* Cl in-diffusion at the Si/Ti-terminated C54-TiSi2(131) surface, axes a < b < c, 1.4 Cl atoms/nm², from its most stable site on the surface to that 2.15 to 4.3 Å deep: BEEF-vdW on rescaled rev-vdW-DF2 geometries (remark: not checked against measurements; the saddle leads to a state with a displaced host atom) overall barrier (without zero-point energy) 6.90 eV
* α-cristobalite SiO2(101) with a single-silanol density of 4.9 nm⁻², reaction O-Ta(OEt)4* + H2O → O-Ta(OH)(OEt)3* + EtOH (co-reactant's ligand exchange; following O-H* + Ta(OEt)5 → O-Ta(OEt)4* + EtOH; the grafted Ta is bonded to one O and one OH of the surface), 1.63 nm² cell: HSE06-D3(BJ)//r2SCAN+rVV10 with a ωB97M-V cluster correction (remark: r2SCAN+rVV10 missed its lab check on barriers; the path ends above the lowest product, and the step's own rise may be far lower) overall barrier (largest rise from any state to a later one, desorption included) 1.45 eV
* C diffusion toward the bulk at the Sc-terminated ScSi(010) surface, axes c < a < b, 1.7 C atoms/nm², from its most stable site up to 2.15 Å deep to that 2.15 to 4.3 Å deep: BEEF-vdW on rescaled rev-vdW-DF2 geometries (remark: not checked against measurements; a host atom moved far off its site) overall barrier (without zero-point energy) 1.60 eV
* LaF3 (0001), ligand transfer F* + MoO2Cl2 → Cl* + MoO2FCl, which hands Cl to a top La atom (originally bonded to 9 F), 1.33 nm² cell: HSE06-D3(BJ)//r2SCAN+rVV10 (remark: r2SCAN+rVV10 missed its lab check on barriers; a higher saddle may lie on the way; a lower path may exist; a more strongly bound state lies off this path; other bonds change too) overall barrier (largest rise from any state to a later one, desorption included) 1.38 eV
* inward diffusion of F at the Cu(100) surface, the most weakly bound atom of an adsorbed layer of 10.2 F atoms/nm² (6 per cell), with the others left on the surface, from its most stable site on the surface to that 2.15 to 4.3 Å deep: r2SCAN+rVV10 on rescaled rev-vdW-DF2 geometries (remark: not checked against measurements; a lower route may have been missed; the saddle leads to a state with another adatom moved) overall barrier (without zero-point energy) 2.93 eV
* hydroxylated wurtzite ZnO(0001), OH_br density = 5.6 nm⁻² (br = bridging), reaction O-H* + In(acac)3 → O-In(acac)2* + Hacac (first ligand exchange), 1.08 nm² cell: rev-vdW-DF2//r2SCAN+rVV10 (remark: r2SCAN+rVV10 missed its lab check on barriers; a higher saddle may lie on the way; the polar slab has an unscreened field) overall barrier (largest rise from any state to a later one, desorption included) 1.65 eV
* hydroxyl-covered β-Ga2O3(010) surface bearing 5.8 terminal and 5.8 bridging OH groups nm⁻², reaction O-H* + MgCp2 → O-Mg(C5H5)* + CpH (first ligand exchange), 1.37 nm² cell: RPBE//r2SCAN+rVV10 (remark: r2SCAN+rVV10 missed its lab check on barriers; a higher saddle may lie on the way; the path ends above the lowest product, and the step's own rise may be far lower) overall barrier (largest rise from any state to a later one, desorption included) 0.61 eV
* otherwise H-covered Ge(001)-2×1, reaction GeCl3* + H* → GeCl2* + HCl(g) (elimination from an adsorbed fragment; the group's Cl leaves with the other site's H) at neighbouring atoms of two dimers in one row (Ge-GeCl3 and Ge-H), 2.56 nm² cell: RPBE//r2SCAN+rVV10 (remark: not checked against measurements; the path ends above the lowest product, and the step's own rise may be far lower; the path's product lies well above the lowest) overall barrier (largest rise from any state to a later one, desorption included) 1.84 eV
* aminated monoclinic HfO2(001), with 3.8 bridging NH2 and 3.8 bridging OH per nm², reaction N-H* + SiH3(NiPr2) → N-SiH3* + HNiPr2 (first ligand exchange), 1.06 nm² cell: RPBE//r2SCAN+rVV10 (remark: r2SCAN+rVV10 missed its lab check on barriers; the path ends above the lowest product, and the step's own rise may be far lower) overall barrier (largest rise from any state to a later one, desorption included) 1.90 eV
* outward hopping of atomic H at the W(100) facet, 1.2 H atoms/nm², from its most stable site up to 2.15 Å deep to that on the surface: BEEF-vdW on rescaled rev-vdW-DF2 geometries (remark: the same calculation in rev-vdW-DF2 missed its lab check) overall barrier (without zero-point energy) 0.00 eV
* α-AlF3(01-12), six-coordinated site, ligand transfer F* + B(CH3)3 → CH3* + BF(CH3)2, which hands CH3 to a top Al atom (originally bonded to 6 F), 1.92 nm² cell: RPBE//r2SCAN+rVV10 (remark: r2SCAN+rVV10 missed its lab check on barriers; a higher saddle may lie on the way; a more strongly bound state lies off this path; the saddle may be that of another motion) overall barrier (largest rise from any state to a later one, desorption included) 1.32 eV
* inward migration of fluorine at the Si/Ti-terminated (210) surface of TiSi, axes b < c < a, 1.0 F atoms/nm², from its most stable site on the surface to that up to 2.15 Å deep: BEEF-vdW on rescaled rev-vdW-DF2 geometries (remark: not checked against measurements) overall barrier (without zero-point energy) 3.34 eV